Calculated properties

gallium-doped Si3Ge (P-4m2) containing 7.5×10²⁰ cm⁻³ of substitutional Ga_Si (2.08% of that sublattice), ordered alloy, periodic array of neutral dopants, site beside 2 Si and 2 Ge, at the undoped r2SCAN lattice, site symmetry mm2, no spin-orbit coupling by r2SCAN meta-GGA (remark: the same calculation in HSE06 missed its lab check; another form is close in energy, and other methods may prefer it) => optical (conductivity) effective mass of holes 0.346 m_0, unscreened plasma frequency 1.73 eV
gas-phase reaction AlMe2(NHMe) → AlMe2 + NHMe by PBE0-D3(BJ) => Al-L bond length in the reactant (L = leaving ligand, bound through N) 1.776 Å, summed Wiberg-Mayer bond order to the departing ligand 0.95, relaxed stretching force constant of the bond being broken 377 N/m, Bader charge of the leaving ligand in the reactant -0.81 e, bond snapping energy (electronic, unrelaxed fragments) 423 kJ/mol
initially bare bixbyite In2O3(111) surface after replacement of 3.4 O/nm² with Cl (2 Cl per O replaced), lateral cell area of 1.78 nm² by HSE06//r2SCAN+rVV10 (remark: a rebuilt layer, which a real surface needn't reach) => valence band maximum of the slab relative to vacuum -7.99 eV, LUMO energy of the slab with respect to the vacuum level -5.48 eV
monoclinic InGaZnO4 (P2/m), complex formed by a vacant O site and Al replacing Zn, cation-ordered model, O sublattice site surrounded by 2 Ga + 2 Zn at 2.03 Å on average, spin moment 1 μB at charge +2 and 0 μB at charge +1, higher-energy local minimum at charge +2 by DD-r2SCAN (remark: one charge is never the lowest (negative U); the pair isn't bound at some charges) => (+/2+) CTL above the VBM 2.26 eV, (+/2+) CTL below the CBM 1.82 eV
amorphous Al2O3 film surface with an areal OH density of 7.2/nm², reaction OH* + PhCOOH → C7H5O2* + H2O (PhCOOH = benzoic acid), lateral cell area: 1.11 nm² by rev-vdW-DF2//r2SCAN+rVV10 (remark: r2SCAN+rVV10 missed its lab check on barriers; a lower path may exist; an unconfirmed saddle; one patch of a glass that a learned potential made; the slab has a lower form) => saddle-point energy relative to the isolated reactants -1.02 eV
dissociation of adsorbed CH3O into adsorbed CH3 and O on the Si/Ti-terminated Ti5Si3(0001) surface by rev-vdW-DF2 (remark: the program warned about an electronic state) => r(C···O) of the scissile bond in the transition structure 1.90 Å, magnitude of the imaginary frequency at the transition state in the rigid-slab approximation 594 1/cm, Q_ads^TS (Bader, net) -0.98 e, ΔE_ZPE‡ for the forward reaction -0.12 eV
oxygen vacancy in amorphous Ga–Zn–O (Ga:Zn = 2:1), independent structural model 3 with 168 atoms by r2SCAN + transition-state theory (remark: a learned potential made the glass; not checked against measurements) => log10 D (cm²/s) at 100 °C, q = +2 -24.4, log10 D (cm²/s) at 200 °C, q = +2 -19.4, log10 D (cm²/s) at 300 °C, q = +2 -16.1, log10 D (cm²/s) at 400 °C, q = +2 -13.8
molybdenite (MoS2) (P63/mmc), Bi replacing S, optimal growth conditions for doping, Bi at 0 eV and S at -1.49 eV on a chemical-potential scale where the pure elements are 0 by r2SCAN+rVV10 with HSE06 band edges (remark: not converged with the cell's size; not checked against measurements) => formation energy in the 0 charge state with the Fermi level at the valence band maximum 1.24 eV, formation energy in the -1 charge state with the Fermi level at the valence band maximum 1.58 eV, defect formation energy E^f for a mid-gap Fermi level 0.84 eV